Computed values

Cs2LiNbS4 [P-1, triclinic] | DFT-PBE | calculated minimum direct band gap 2.60 eV
Cs3Au3Bi2 [R-3m] | DFT-r2SCAN | optical dielectric constant calculated with r2SCAN 8.25
CrO [P2/c] | r2SCAN+U | volumetric mass density 4.91 g/cc | decomposition energy (negative if stable) 124 meV atom⁻¹
Sr2EuSnS4 [P2/m, monoclinic] | DFT-HSE06 | calculated minimum direct band gap 1.73 eV
RbOsV2O8 [C2/m, monoclinic] | DFT-r2SCAN | mean atomic volume 17 Å³ per atom
K3Ag3Sb2 [I-43m, cubic] | DFT-r2SCAN | net spin moment 0.0 Bohr magnetons per atom
KNaCdTe2 [P2/m] | DFT-r2SCAN | mean atomic volume 35 Å³ per atom
D023 MnPd3 [I4/mmm] | DFT-PBE | heat of formation -0.2 eV atom⁻¹
KAlTe2 [I-42d, tetragonal] | HSEsol | heat of formation -0.9 eV atom⁻¹
A15 Nb3Ge [Pm-3n] | DFT-PBE | modulus of rigidity (G) 57.6 GPa | elastic modulus 156 GPa
Rb2PtAs2 [Pnma, orthorhombic] | DFT-r2SCAN | mean atomic volume 35 Å³ per atom
NiReO4 [Cmmm] | r2SCAN+U | heat of formation -1.6 eV atom⁻¹